{"formula": "MgSi23", "sg": "Pm-3n, No. 223", "xc": "DFT-r2SCAN", "computed band gap [eV]": 0.00}
{"formula": "Fe5O2F8", "sg": "P21/c, No. 14", "xc": "DFT-HSE06", "computed band gap [eV]": 1.67}